amorphous gallium zinc oxide with an atomic Ga:Zn ratio of 5:1, Ga atom (bonded to 4 O; 3.86 Å from the defect) at interstitial H (charge -1; as H on metal; nearest metals Ga at 1.6 Å, Ga at 2.3 Å, Ga at 2.6 Å, Ga at 3.0 Å and Ga at 3.2 Å)
functional: DFT-r2SCAN
remark: such values missed their lab check; a learned potential made the glass; usually not the lowest form at this charge
⁷¹Ga QCC (C_Q): 15.2 MHz
electric field gradient asymmetry parameter: 0.53

amorphous InGaZnO_x (In/Ga/Zn molar ratio 1/4/1), Ga atom (bonded to 4 O; to 5 O without the defect; 3.92 Å from the defect) at interstitial H (charge -1; as a hydroxyl; nearest metals Zn at 2.4 Å, Ga at 2.4 Å, Ga at 2.4 Å, Ga at 2.5 Å and Ga at 2.7 Å)
functional: LAK on r2SCAN geometries
remark: such values missed their lab check; a learned potential made the glass; metals trap two of the electrons, and in HSE06 such forms are almost never as stable as charge +1; includes a lasting rearrangement of the glass; the sign means little, as η is near 1
⁷¹Ga QCC (C_Q): 22.0 MHz